First-principles data

| crystal | symmetry | functional | volume [Å³/atom] |
|---|---|---|---|
| BAlN2 | P3m1 | PBEsol | 8 |